| Crystal | Space group | Theory | Surface formation energy [J/m^2] |
|---|---|---|---|
| (1 1 0) BiAg5F8 surface | I-4m2 | r²SCAN | 0.39 |